Simulation summary

HfCoGe in P4/nmm, tetragonal by MACE-MPA-0 (machine-learned potential) (remark: without LO-TO splitting) -> top zone-centre optical mode 252 cm-1
Fr2CaH4 in I4/mmm, tetragonal by SOGGA (remark: without LO-TO splitting) -> top zone-centre optical mode 1053 cm-1
PbBrI in R-3m, rhombohedral by SevenNet-0+D3(BJ) (machine-learned potential) (remark: without LO-TO splitting) -> top zone-centre optical mode 116 cm-1
MnCo2Al in Fm-3m by LDA (remark: without LO-TO splitting) -> top zone-centre optical mode 366 cm-1
CaLa2Hg3 in P4/mmm, tetragonal by r²SCAN (remark: without LO-TO splitting) -> top zone-centre optical mode 153 cm-1
C6N6O3 in P63/m, at 1 GPa by rVV10 (remark: without LO-TO splitting) -> top zone-centre optical mode 2174 cm-1
CdSe in R3m, -3% uniaxial strain along [1-100], other dimensions held by Stillinger-Weber (force field) (remark: without LO-TO splitting) -> top zone-centre optical mode 267 cm-1
gallium orthoniobate in I-4, tetragonal, -1% [110] uniaxial strain by GGA-PBEsol (remark: without LO-TO splitting) -> top zone-centre optical mode 1014 cm-1
Si7C in Cm, monoclinic by SevenNet-0 (machine-learned potential) (remark: without LO-TO splitting) -> top zone-centre optical mode 582 cm-1
B11 TiCu, +2.4% (100) biaxial strain by LDA (remark: without LO-TO splitting) -> top zone-centre optical mode 309 cm-1
Ti2SiC in P4/mmm, tetragonal, -0.5% [100] uniaxial strain by GGA-PBEsol (remark: without LO-TO splitting) -> top zone-centre optical mode 553 cm-1
MnCo2Sn in Fm-3m, +3% uniaxial strain along [110], other dimensions held by SevenNet-l3i5 (machine-learned potential) (remark: without LO-TO splitting) -> top zone-centre optical mode 204 cm-1